Computed values

Crystal, System, Method, Isotropic ¹³C hyperfine coupling a [MHz], Axial ¹³C hyperfine coupling b (A∥ = a + 2b) [MHz], Net spin on the atom (in its Voronoi cell) [electrons], Net s spin on the atom (in its PAW sphere) [electrons], Net p spin on the atom (in its PAW sphere) [electrons]
4H-carborundum, "palladium atom occupying a silicon lattice site (Pd_Si), 4H polytype, charge -1, spin 3/2, on the hexagonal site of Si, about C3v symmetry, nucleus: C with 3 Si at 1.83 to 1.84 Å and 1 Pd at 2.09 Å, 2.09 Å from the atom with the most spin", hybrid DFT (HSE06), 17.7, 7.86, 0.294, 0.012, 0.142